DFT results

Calculations on a nearest-neighbor Ca_{Al}–Si_{Al} pair in α-alumina (energetically preferred configuration in each charge state) with r2SCAN (remark: not checked against measurements) yield an algebraically smallest eigenvalue of P_ij, the elastic dipole tensor, in the 0 charge state (positive if the crystal expands) of 9.1 eV, a middle principal value of the elastic dipole tensor P_ij at q = 0 (positive = expands the crystal) of 16.4 eV and a highest principal component of the elastic dipole tensor, P_max (charge state 0, positive for expansion of the host) of 16.4 eV.
Calculations on a nearest-neighbor Mn_{Ga}–Zn_{Ga} pair in alpha-gallium nitride (energetically preferred configuration in each charge state) with r2SCAN (remark: not checked against measurements) yield a lowest principal value of the defect elastic dipole, q = +1, Fermi energy at the valence-band maximum (expansion positive) of -1.8 eV, an intermediate principal value of the elastic dipole tensor (positive = expansive) for charge state +1, Fermi level at the VBM of 1.3 eV and a P_1 in the +1 charge state for E_F = E_v (elastic dipole principal values ordered P_1 ≥ P_2 ≥ P_3, positive for dilatation of the crystal) of 1.3 eV.